ordered Sc0.5In0.5N [R-3m] by DFT (PBEsol) → enthalpy of formation -0.97 eV per atom
Ag2Cs2HfS3Se [P1] by HSE06 hybrid DFT → enthalpy of formation -1.18 eV per atom
ordered ZnS0.625Te0.375 [P3m1] by r2SCAN meta-GGA → hole effective mass m_h* harmonically averaged over directions 0.325 m_0
RbCsMgBrCl3 [I4mm] by vdW-DF2 (remark: doubtful) → hole effective mass m_h* harmonically averaged over directions 3.040 m_0
ordered Cs2PtSTe0.5Se0.5 [Cm], external pressure of 4 GPa by DD-PBE0 → calculated band-gap energy 2.20 eV
C2N3Ti2W3 [P3m1] by r2SCAN meta-GGA → ρ_calc 11.64 g/cm3, mean nearest-neighbour (NN) spacing 2.153 Å, cell parameter a 2.893 Å, c 14.04 Å, average of the 6 shortest interatomic distances from the Ti site 2.214 Å
wurtzite AsGa, [0001]–[11-20] shear strain: +6.75% by DFT (PBEsol) → min. optical phonon freq. at Γ (imag. as negative) 53.27 cm⁻¹
AcBr2I [Cmcm] by DFT (PBEsol) → cell parameter a 4.716 Å, b-axis lattice constant 12.00 Å, c 9.308 Å, ρ_calc 6.480 g/cm3, mean nearest-neighbour (NN) spacing 3.203 Å
CSi5 [P2/m] by PET-OMAD-S (machine-learned potential) → volume 16.3 Å3/atom
KNiF2Cl2 [P4/mmm] by DFT (PBEsol) → volume 18.1 Å3/atom
ordered Mg0.75Zn0.25Au [P4/mmm] by GAM → electronic DOS in a window of about ±0.2 eV centered on the Fermi energy 0.283 states/eV per atom
MgZnSSe [P63mc] by r2SCAN meta-GGA → enthalpy of formation -1.25 eV per atom
Ti2RhC [P63/mmc] by r2SCAN meta-GGA → ρ_calc 6.913 g/cm3, mean nearest-neighbour (NN) spacing 2.254 Å, cell parameter a 3.000 Å, c 12.98 Å, average of the 3 shortest interatomic distances from the Ti site 2.115 Å
InNbO4 [Pnc2], biaxially strained by +2.4% in the (001) plane, cell otherwise fixed by r2SCAN+D3(BJ) → static dielectric constant ε_0 20.8
Al6Ge5 [R-3c] by r2SCAN meta-GGA → cell parameter a 11.46 Å, c 11.67 Å, ρ_calc 3.942 g/cm3, mean nearest-neighbour (NN) spacing 2.509 Å
Ga3O7P [R3m], using the Al3PO7 cell parameters by r2SCAN meta-GGA → calculated band-gap energy 5.09 eV